r²SCAN+rVV10 run on adsorbed CN on alpha-cristobalite SiO2(101), 4.9 single SiOH/nm², coverage 0.61 per nm², reacted: CHNO (with OH from the surface, on Si) (remark: this method missed its lab check; other products may be lower) finished: reactive adsorption energy relative to the gas-phase molecule (negative = exothermic) = -1.73 eV
ωB97M-V//r²SCAN+rVV10 run on HF/m-ZrO2(-111), hydroxylated (terminal OH: 2.3 nm⁻², bridging OH: 2.3 nm⁻², H2O: 2.3 nm⁻²), coverage 0.75 per nm², reacted: split into F (on Zr) and H (on O), 1 F-H bond opened (remark: not checked against measurements; other products may be lower) finished: reactive adsorption energy relative to the gas-phase molecule (negative = exothermic) = -1.74 eV
rev-vdW-DF2 run on trisilylamine adsorbed on bare TiN(111), ending in Ti, coverage 1.08 per nm², reacted: split into Si3NH7 (on Ti) and 2 × H (on Ti), 2 Si-H bonds opened (remark: the same calculation in r2SCAN+rVV10 missed its lab check; other products may be lower) finished: reactive adsorption energy relative to the gas-phase molecule (negative = exothermic) = -8.75 eV
rev-vdW-DF2//r²SCAN+rVV10 run on HCl adsorbed on GaN(0001), with three F for every four top Ga atoms, coverage 0.95 per nm², reacted: split into Cl (on Ga) and H (on F), 1 Cl-H bond opened (remark: not checked against measurements; the slab has an unscreened polarization field; other products may be lower) finished: reactive adsorption energy relative to the gas-phase molecule (negative = exothermic) = -1.31 eV
rev-vdW-DF2//r²SCAN+rVV10 run on ZnEt2 adsorbed on bare AlN(10-10), coverage 0.59 per nm², reacted: split into ZnC2H5 (on N) and C2H5 (on Al), 1 Zn-C bond opened (remark: not checked against measurements; other products may be lower) finished: reactive adsorption energy relative to the gas-phase molecule (negative = exothermic) = -2.46 eV
HSE06-D3//r²SCAN+rVV10 run on atomic N adsorbed on Ge(100)-(2×1), with one H on each dimer atom, coverage 0.78 per nm², reacted: NH (with H from the surface, on Ge) (remark: not checked against measurements; other products may be lower) finished: reactive adsorption energy relative to the gas-phase molecule (negative = exothermic) = -3.90 eV
rev-vdW-DF2 run on BCl3 on Ru(0001) precovered with 0.25 ML O in hcp sites, (2×2) cell, coverage 0.99 per nm², reacted: split into BCl2 (on O and Ru) and Cl (on Ru), 1 B-Cl bond opened (remark: not checked against measurements; other products may be lower) finished: reactive adsorption energy relative to the gas-phase molecule (negative = exothermic) = -2.58 eV
RPBE-D3//r²SCAN+rVV10 run on HCOOH on H-terminated Si0.5Ge0.5(100)-(2×1), with one H per dimer atom, coverage 0.82 per nm², reacted: CH3O2 (with H from the surface, on Si) (remark: not checked against measurements; one random arrangement of the alloy; other products may be lower) finished: reactive adsorption energy relative to the gas-phase molecule (negative = exothermic) = -0.79 eV
r²SCAN+rVV10 run on ZnMe2 adsorbed on Si(100)-(2×1), with one H on each dimer atom, coverage 0.85 per nm², reacted: split into ZnCH3 (on Si) and CH3 (on Si), 1 Zn-C bond opened (remark: not checked against measurements; other products may be lower) finished: reactive adsorption energy relative to the gas-phase molecule (negative = exothermic) = -0.60 eV
r²SCAN+rVV10 run on AlCl3 adsorbed on bare RuAl(110), coverage 1.00 per nm², reacted: split into AlCl2 (on Ru) and Cl (on Al and Ru), 1 Al-Cl bond opened (remark: this method missed its lab check; counts from the monomer, though the vapour can be largely dimers; other products may be lower) finished: reactive adsorption energy relative to the gas-phase molecule (negative = exothermic) = -2.69 eV
ωB97M-V//r²SCAN+rVV10 run on CF2 adsorbed on bare α-Al2O3(0001), coverage 0.73 per nm², reacted: split into CF (on Al and O) and F (on Al), 1 C-F bond opened (remark: not checked against measurements; other products may be lower) finished: reactive adsorption energy relative to the gas-phase molecule (negative = exothermic) = -2.42 eV
r²SCAN+rVV10 run on SiMe3(NMe2) adsorbed on Ir(111), with a quarter layer of O in fcc hollows (2×2), coverage 0.98 per nm², reacted: split into SiC4H12N (on Ir and O) and CH3 (on O), 1 Si-C bond opened (remark: not checked against measurements; other products may be lower) finished: reactive adsorption energy relative to the gas-phase molecule (negative = exothermic) = -2.17 eV
rev-vdW-DF2//r²SCAN+rVV10 run on hexafluoroacetylacetone (enol) adsorbed on amorphous Si2N2O with 1.7 NH2, 3.4 OH and 3.4 NH per nm², coverage 0.85 per nm², reacted: split into C5HO2F6 (unbound) and H (on N), 1 O-H bond opened (remark: not checked against measurements; one small patch, and a learned potential made the glass; the surface is metastable, as it has a lower form; other products may be lower) finished: reactive adsorption energy relative to the gas-phase molecule (negative = exothermic) = -0.90 eV
ωB97M-V//r²SCAN+rVV10 run on AlMe3 adsorbed on bare anatase TiO2(001), coverage 0.78 per nm², reacted: split into AlCH3 (on O) and 2 × CH3 (on Ti), 2 Al-C bonds opened (remark: not checked against measurements; the real surface's reconstruction is left out; counts from the monomer, though the vapour can be largely dimers; other products may be lower) finished: reactive adsorption energy relative to the gas-phase molecule (negative = exothermic) = -4.18 eV
RPBE-D3//r²SCAN+rVV10 run on HCOOH/m-HfO2(-111) (clean surface), coverage 0.76 per nm², reacted: split into CHO2 (on Hf) and H (on O), 1 O-H bond opened (remark: other products may be lower) finished: reactive adsorption energy relative to the gas-phase molecule (negative = exothermic) = -2.24 eV
r²SCAN+rVV10 run on O3 on pristine cubic (bixbyite) In2O3(111), coverage 0.56 per nm², reacted: split into O2 (on In) and O (on In and O), 1 O-O bond opened (remark: other products may be lower) finished: reactive adsorption energy relative to the gas-phase molecule (negative = exothermic) = -1.46 eV
r²SCAN+rVV10 run on AlMe2(OiPr) adsorbed on bare rutile SnO2(110), coverage 0.78 per nm², reacted: split into AlC4H10O (on O and Sn) and CH3 (on O), 1 Al-C bond opened (remark: not checked against measurements; electrons probably enter the slab's conduction band, so it's sensitive to the cell and method; depends on the slab's thickness; counts from the monomer, though the vapour can be largely dimers; other products may be lower) finished: reactive adsorption energy relative to the gas-phase molecule (negative = exothermic) = -4.30 eV
rev-vdW-DF2//r²SCAN+rVV10 run on acetic acid adsorbed on bare β-Ga2O3(010), coverage 0.73 per nm², reacted: split into C2H3O2 (on Ga) and H (on O), 1 O-H bond opened (remark: the surface is metastable, as it has a lower form; other products may be lower) finished: reactive adsorption energy relative to the gas-phase molecule (negative = exothermic) = -2.94 eV
vdW-DF2 run on ethanethiol adsorbed on clean RuO2(110), coverage 0.85 per nm², reacted: split into C2H5S (on Ru) and H (on O), 1 S-H bond opened (remark: the same calculation in r2SCAN+rVV10 missed its lab check; other products may be lower) finished: reactive adsorption energy relative to the gas-phase molecule (negative = exothermic) = -1.93 eV
HSE06-D3//r²SCAN+rVV10 run on NF3/a-InGaZnO4, clean amorphous surface, coverage 0.86 per nm², reacted: split into NO (with O from the surface, on O), F (on In and Zn) and 2 × F (on Ga), 3 F-N bonds opened (remark: not checked against measurements; one small patch, and a learned potential made the glass; other products may be lower) finished: reactive adsorption energy relative to the gas-phase molecule (negative = exothermic) = -5.65 eV
r²SCAN+rVV10 run on SiH3(OH) on an otherwise clean Cu(111) surface, coverage 1.14 per nm², reacted: split into SiOH3 (on Cu) and H (on Cu), 1 Si-H bond opened (remark: this method missed its lab check; other products may be lower) finished: reactive adsorption energy relative to the gas-phase molecule (negative = exothermic) = -1.20 eV
optB88-vdW run on W(CO)6 adsorbed on bare C54-TiSi2(001), coverage 0.64 per nm², reacted: split into WC6O5 (on Si and Ti) and O (on Si and Ti), 1 C-O bond opened (remark: not checked against measurements; the thin slab distorts; the surface is metastable, as it has a lower form; other products may be lower) finished: reactive adsorption energy relative to the gas-phase molecule (negative = exothermic) = -4.12 eV
r²SCAN+rVV10 run on atomic N adsorbed on hydroxylated wurtzite ZnO(10-10), with 3.0 terminal OH, 3.0 bridging OH and 3.0 H2O per nm², coverage 0.75 per nm², reacted: NO (with O from the surface, on Zn) (remark: not checked against measurements; other products may be lower) finished: reactive adsorption energy relative to the gas-phase molecule (negative = exothermic) = -1.14 eV
vdW-DF2 run on clean Si-Co-Si trilayer-terminated CoSi2(111) with adsorbed HBr, coverage 0.91 per nm², reacted: split into Br (on Co and Si) and H (on Co), 1 Br-H bond opened (remark: not checked against measurements; other products may be lower) finished: reactive adsorption energy relative to the gas-phase molecule (negative = exothermic) = -1.13 eV